Calculated properties

When TiF4_ad → TiF3_ad + F_ad on Al-terminated γ-TiAl (110) is calculated with harmonic transition-state theory on optB88-vdW//rev-vdW-DF2 (remark: the same calculation in rev-vdW-DF2 missed its lab check on barriers), the log10 of the forward rate constant in s⁻¹ (200 °C) is 2.2, the log10 of the forward rate constant in s⁻¹ (300 °C) is 4.2, the log10 of the forward rate constant in s⁻¹ (400 °C) is 5.6, the log10 of the backward rate constant in s⁻¹ (300 °C, per site at unit coverages) is 11.0 and the log10 of the reaction probability per collision from the gas (300 °C) is 0.0.
When the reaction CH2CH* → CH2* + CH* on Si-terminated tetragonal WSi2(112) is calculated with harmonic transition-state theory on optB88-vdW//rev-vdW-DF2 (remark: the same calculation in rev-vdW-DF2 missed its lab check on barriers; the surface itself rearranges), the log10 of the forward rate constant in s⁻¹ (200 °C) is 4.3, the log10 of the forward rate constant in s⁻¹ (300 °C) is 5.9, the log10 of the forward rate constant in s⁻¹ (400 °C) is 7.0 and the log10 of the backward rate constant in s⁻¹ (300 °C, per site at unit coverages) is 2.4.
We ran harmonic transition-state theory on rev-vdW-DF2 on the reaction RhH(PF3)4* → Rh(PF3)4* + H* on Al/Rh-terminated RhAl(110) (remark: this method missed its lab check on barriers; further bonds break past the saddle) and found that its log10 of the forward rate constant in s⁻¹ (200 °C) is 10.8, its log10 of the forward rate constant in s⁻¹ (300 °C) is 11.1, its log10 of the forward rate constant in s⁻¹ (400 °C) is 11.3, its log10 of the backward rate constant in s⁻¹ (300 °C, per site at unit coverages) is -0.8 and its log10 of the reaction probability per collision from the gas (300 °C) is -1.9.
When the reaction RuF* + H* → Ru* + HF* on Ru(0001) is calculated with harmonic transition-state theory on rev-vdW-DF2 (remark: this method missed its lab check on barriers; the saddle is only one stage's, and another may be higher; DFT didn't follow the whole path), the log10 of the forward rate constant in s⁻¹ (200 °C, per site at unit coverages) is -2.8, the log10 of the forward rate constant in s⁻¹ (300 °C, per site at unit coverages) is 0.1, the log10 of the forward rate constant in s⁻¹ (400 °C, per site at unit coverages) is 2.1 and the log10 of the backward rate constant in s⁻¹ (300 °C, per site at unit coverages) is 12.5.
We ran harmonic transition-state theory on optB88-vdW//rev-vdW-DF2 on *CH3 → *CH2 + *H over Mo(111) (remark: the same calculation in rev-vdW-DF2 missed its lab check on barriers) and found that its log10 of the forward rate constant in s⁻¹ (200 °C) is 6.0, its log10 of the forward rate constant in s⁻¹ (300 °C) is 7.2, its log10 of the forward rate constant in s⁻¹ (400 °C) is 8.0 and its log10 of the backward rate constant in s⁻¹ (300 °C, per site at unit coverages) is 5.4.
When the surface reaction HCHO_ads → HCO_ads + H_ads on CoAl(110), Al/Co termination is calculated with harmonic transition-state theory on RPBE//rev-vdW-DF2, the log10 of the forward rate constant in s⁻¹ (200 °C) is 13.0, the log10 of the forward rate constant in s⁻¹ (300 °C) is 13.1, the log10 of the forward rate constant in s⁻¹ (400 °C) is 13.1, the log10 of the backward rate constant in s⁻¹ (300 °C, per site at unit coverages) is 7.7 and the log10 of the reaction probability per collision from the gas (300 °C) is 0.0.
When the MoSi2(110) surface step CH3NCH2(a) → CH3NCH(a) + H(a) (tetragonal phase, Mo/Si-terminated) is calculated with harmonic transition-state theory on RPBE//rev-vdW-DF2, the log10 of the forward rate constant in s⁻¹ (200 °C) is 7.8, the log10 of the forward rate constant in s⁻¹ (300 °C) is 8.8, the log10 of the forward rate constant in s⁻¹ (400 °C) is 9.5, the log10 of the backward rate constant in s⁻¹ (300 °C, per site at unit coverages) is 7.0 and the log10 of the reaction probability per collision from the gas (300 °C) is -1.0.
We ran harmonic transition-state theory on optB88-vdW//rev-vdW-DF2 on the reaction cyclo[CH(SiH2)CHCHCHCH]* → cyclo[CH(SiH)CHCHCHCH]* + H* on Ni/Si-terminated NiSi(010) (axes b < a < c) (remark: the same calculation in rev-vdW-DF2 missed its lab check on barriers) and found that its log10 of the forward rate constant in s⁻¹ (200 °C) is 10.6, its log10 of the forward rate constant in s⁻¹ (300 °C) is 11.1, its log10 of the forward rate constant in s⁻¹ (400 °C) is 11.4 and its log10 of the backward rate constant in s⁻¹ (300 °C, per site at unit coverages) is 8.7.
When Al–ligand bond cleavage on Al-terminated Al3Ti(110) (Al(CH3CH(CH2)CH3)Br* → AlBr* + CH3CH(CH2)CH3*) is calculated with harmonic transition-state theory on rev-vdW-DF2 (remark: this method missed its lab check on barriers), the log10 of the forward rate constant in s⁻¹ (200 °C) is 7.8, the log10 of the forward rate constant in s⁻¹ (300 °C) is 8.6, the log10 of the forward rate constant in s⁻¹ (400 °C) is 9.1 and the log10 of the backward rate constant in s⁻¹ (300 °C, per site at unit coverages) is 12.7.
We ran harmonic transition-state theory on rev-vdW-DF2 on the reaction SiH* → H* + Si* on Si-terminated C54-TiSi2(111) (remark: this method missed its lab check on barriers) and found that its log10 of the forward rate constant in s⁻¹ (200 °C) is 9.6, its log10 of the forward rate constant in s⁻¹ (300 °C) is 10.2 and its log10 of the forward rate constant in s⁻¹ (400 °C) is 10.7.
We ran harmonic transition-state theory on r2SCAN+rVV10//rev-vdW-DF2 on CHCHC* → CHC* + CH* on Si-terminated NiSi2(111) (remark: the same calculation in rev-vdW-DF2 missed its lab check on barriers; a much lower path may exist) and found that its log10 of the forward rate constant in s⁻¹ (200 °C) is -17.1, its log10 of the forward rate constant in s⁻¹ (300 °C) is -11.8, its log10 of the forward rate constant in s⁻¹ (400 °C) is -8.1 and its log10 of the backward rate constant in s⁻¹ (300 °C, per site at unit coverages) is 1.9.
When the reaction Rh(CH2CHCHCH2)(Cp)* → Rh(CH2CHCCH2)(Cp)* + H* on Rh(211) precovered with 11.2 H per nm² (1.78 nm² surface supercell) is calculated with harmonic transition-state theory on r2SCAN+rVV10//rev-vdW-DF2 (remark: the same calculation in rev-vdW-DF2 missed its lab check on clean surfaces' barriers; the slab's lower magnetic state isn't used; may be too fast, as any rise to the separated fragments isn't counted), the log10 of the forward rate constant in s⁻¹ (200 °C) is 8.8, the log10 of the forward rate constant in s⁻¹ (300 °C) is 9.6, the log10 of the forward rate constant in s⁻¹ (400 °C) is 10.2 and the log10 of the reaction probability per collision from the gas (300 °C, if the layer doesn't block it) is 0.0.
We ran harmonic transition-state theory on RPBE//rev-vdW-DF2 on the reaction AlH(EtCp)* → AlH* + (EtCp)* on Al/Ir-terminated IrAl(110) and found that its log10 of the forward rate constant in s⁻¹ (200 °C) is 10.5, its log10 of the forward rate constant in s⁻¹ (300 °C) is 11.0, its log10 of the forward rate constant in s⁻¹ (400 °C) is 11.4 and its log10 of the backward rate constant in s⁻¹ (300 °C, per site at unit coverages) is 8.7.
We ran harmonic transition-state theory on rev-vdW-DF2 on the formation of CCCC* and adsorbed atomic carbon from CCCCC* on silicon-terminated IrSi(011) in the b < a < c cell setting (remark: this method missed its lab check on barriers) and found that its log10 of the forward rate constant in s⁻¹ (200 °C) is -1.6, its log10 of the forward rate constant in s⁻¹ (300 °C) is 1.1, its log10 of the forward rate constant in s⁻¹ (400 °C) is 2.9 and its log10 of the backward rate constant in s⁻¹ (300 °C, per site at unit coverages) is 8.5.
We ran harmonic transition-state theory on optB88-vdW//rev-vdW-DF2 on the reaction cyclo[CH(O)CH2CH2CHCHCH]* → chd* + O* on W(110) (chd: 1,3-cyclohexadiene) (remark: the same calculation in rev-vdW-DF2 missed its lab check on barriers) and found that its log10 of the forward rate constant in s⁻¹ (200 °C) is 10.8, its log10 of the forward rate constant in s⁻¹ (300 °C) is 11.2, its log10 of the forward rate constant in s⁻¹ (400 °C) is 11.6 and its log10 of the backward rate constant in s⁻¹ (300 °C, per site at unit coverages) is -1.7.
We ran harmonic transition-state theory on optB88-vdW//rev-vdW-DF2 on I abstraction from SiI2N(C(CH3)(NCH(CH3)2))(CH(CH3)2)* by the Ni-terminated δ-Ni2Si(100) surface (axes b < a < c) to form SiIN(C(CH3)(NCH(CH3)2))(CH(CH3)2)* + I* (remark: the same calculation in rev-vdW-DF2 missed its lab check on barriers) and found that its log10 of the forward rate constant in s⁻¹ (200 °C) is 10.2, its log10 of the forward rate constant in s⁻¹ (300 °C) is 10.5, its log10 of the forward rate constant in s⁻¹ (400 °C) is 10.8 and its log10 of the backward rate constant in s⁻¹ (300 °C, per site at unit coverages) is 1.1.
When *SiClI3 → *SiClI2 + *I on NbSi2(10-12) (Si-terminated) is calculated with harmonic transition-state theory on rev-vdW-DF2 (remark: this method missed its lab check on barriers; the surface itself rearranges), the log10 of the forward rate constant in s⁻¹ (200 °C) is 11.9, the log10 of the forward rate constant in s⁻¹ (300 °C) is 12.0, the log10 of the forward rate constant in s⁻¹ (400 °C) is 12.2, the log10 of the backward rate constant in s⁻¹ (300 °C, per site at unit coverages) is -2.5 and the log10 of the reaction probability per collision from the gas (300 °C) is 0.0.
We ran harmonic transition-state theory on rev-vdW-DF2 on the reaction Mo(N(CH3)2)N* + H* → MoN* + HN(CH3)2* on Mo/N-terminated β-Mo2N(001) (remark: this method missed its lab check on barriers; the saddle is only one stage's, and another may be higher; DFT didn't follow the whole path) and found that its log10 of the forward rate constant in s⁻¹ (200 °C, per site at unit coverages) is -6.0, its log10 of the forward rate constant in s⁻¹ (300 °C, per site at unit coverages) is -2.7, its log10 of the forward rate constant in s⁻¹ (400 °C, per site at unit coverages) is -0.5 and its log10 of the backward rate constant in s⁻¹ (300 °C, per site at unit coverages) is 6.2.
When *CHCHCHCHCHCHCHCH → *CHCHCHCHCHCHCCH + *H over Cu(111) is calculated with harmonic transition-state theory on RPBE//rev-vdW-DF2, the log10 of the forward rate constant in s⁻¹ (200 °C) is -1.8, the log10 of the forward rate constant in s⁻¹ (300 °C) is 0.9, the log10 of the forward rate constant in s⁻¹ (400 °C) is 2.8 and the log10 of the backward rate constant in s⁻¹ (300 °C, per site at unit coverages) is 3.9.
We ran harmonic transition-state theory on rev-vdW-DF2 on the reaction chain-C6* → CCCCC* + C* on Si-terminated PtSi(011) (axes b < a < c) (chain-C6: a chain of bare carbon atoms) (remark: this method missed its lab check on barriers) and found that its log10 of the forward rate constant in s⁻¹ (200 °C) is -14.8, its log10 of the forward rate constant in s⁻¹ (300 °C) is -10.1, its log10 of the forward rate constant in s⁻¹ (400 °C) is -6.8 and its log10 of the backward rate constant in s⁻¹ (300 °C, per site at unit coverages) is 4.8.
When the dissociation step *NH2NH → *NH2 + *NH on the (100) facet of TiN terminated by both N and Ti is calculated with harmonic transition-state theory on rev-vdW-DF2 (remark: this method missed its lab check on barriers), the log10 of the forward rate constant in s⁻¹ (200 °C) is 4.9, the log10 of the forward rate constant in s⁻¹ (300 °C) is 6.4, the log10 of the forward rate constant in s⁻¹ (400 °C) is 7.5 and the log10 of the backward rate constant in s⁻¹ (300 °C, per site at unit coverages) is -1.2.
When *SiHCl3 → *SiCl3 + *H on Mo3Si(110) (Si-terminated) is calculated with harmonic transition-state theory on optB88-vdW//rev-vdW-DF2 (remark: the same calculation in rev-vdW-DF2 missed its lab check on barriers; the saddle is mainly another motion than the bond's breaking), the log10 of the forward rate constant in s⁻¹ (200 °C) is 11.9, the log10 of the forward rate constant in s⁻¹ (300 °C) is 11.9, the log10 of the forward rate constant in s⁻¹ (400 °C) is 11.9, the log10 of the backward rate constant in s⁻¹ (300 °C, per site at unit coverages) is 5.7 and the log10 of the reaction probability per collision from the gas (300 °C) is -0.1.
We ran harmonic transition-state theory on r2SCAN+rVV10//rev-vdW-DF2 on the reaction Ni(tmeda)Cl2* → Ni(CH3N(CH3)CH2CHN(CH3)CH3)Cl2* + H* on Al/Ni-terminated NiAl(110) precovered with 12.2 Al per nm² (1.64 nm² cell, tmeda: tetramethylethylenediamine) (remark: the same calculation in rev-vdW-DF2 missed its lab check on clean surfaces' barriers; an adsorbed state may be short-lived; it may split as it lands; the surface itself rearranges; only an estimate, as no saddle converged; may be too fast, as any rise to the separated fragments isn't counted; may be bound too weakly, as this method favours another spin) and found that its log10 of the forward rate constant in s⁻¹ (200 °C) is 1.0, its log10 of the forward rate constant in s⁻¹ (300 °C) is 3.2 and its log10 of the forward rate constant in s⁻¹ (400 °C) is 4.8.
We ran harmonic transition-state theory on rev-vdW-DF2 on the reaction SiCH2CHCH2* → CH2CHCH2* + Si* on Si-terminated MnP-type RhSi(011) (axes b < a < c) (remark: this method missed its lab check on barriers; no saddle was found on the path) and found that its log10 of the forward rate constant in s⁻¹ (200 °C) is 10.8, its log10 of the forward rate constant in s⁻¹ (300 °C) is 11.4, its log10 of the forward rate constant in s⁻¹ (400 °C) is 11.9 and its log10 of the backward rate constant in s⁻¹ (300 °C, per site at unit coverages) is 11.2.